{"compound": "tetragonal IrTi2Ge2", "space_group": "P4/mnc", "system": "(100) slab, 9.6 Å thick film", "method": "HSE03", "density of states within about 0.2 eV of the Fermi level [states/eV per atom]": 0.371}
{"compound": "Au3Ag8", "system": "(100) film, about 9 Å thick ({510} on the underlying cubic axes), with Zn for the outermost Ag", "method": "r²SCAN", "density of states within about 0.2 eV of the Fermi level [states/eV per atom]": 0.273}
{"compound": "hcp Ru", "space_group": "P63/mmc", "system": "(10-11) surface, 4.1 Å film", "method": "r²SCAN", "density of states within about 0.2 eV of the Fermi level [states/eV per atom]": 1.085}
{"compound": "InPd2Hf", "system": "(110) thin film, ≈10 Å thick, In → Al substitution at the outermost In sites", "method": "HSE06", "density of states within about 0.2 eV of the Fermi level [states/eV per atom]": 0.439}